Formula & Symmetry & System & Method & Atomic volume [Å³ per atom] \\
\hline
cadmium manganese telluride (CdMnTe2) & Cm & +3% uniaxial strain along [100] & SevenNet-l3i5 (machine-learned potential) & 34.4 \\
SnSi3Ge4 & Amm2 & -3% biaxial strain in the (001) plane & PBE & 22.8 \\
intermetallic Ti2NbPt & Fm-3m & - & PBEsol & 15.5 \\
SnSSe & P3m1 & P3m1 order with 10% unlike pairs & PET-OMat-S+D3(BJ) (machine-learned potential) & 24.1 \\